GeSnSi₂O₈ in #143 by LAK (remark: doubtful: it includes the strain energy of another functional's geometry) -> energy of mixing from GeSi3O8 and GeSn3O8 in the P3 structure 5.321 meV/atom